Calculated properties

compound & space group & theory & surface energy in the random phase approximation [J/m2] \\
\hline
Y2ReIr3 & R-3m & RPA on RPBE's orbitals, for r²SCAN's lowest face & 2.38 \\
B3 BeS & - & RPA on RPBE's orbitals, for r²SCAN's lowest face & 0.80 \\
ilmenite-type MgSnO3 & R-3 & RPA on RPBE's orbitals, for r²SCAN's lowest face & 1.08 \\
L12 Al3Hf & Pm-3m, No. 221 & RPA on RPBE's orbitals, for r²SCAN's lowest face & 1.15 \\